{"formula": "langasite-type Ba3Ga3TaSi2O14", "xc": "r2SCAN", "magnetization M [μB/atom]": 0.0}
{"formula": "monoclinic CaCuGe2O6", "sg": "C2/c", "xc": "r2SCAN", "magnetization M [μB/atom]": 0.0}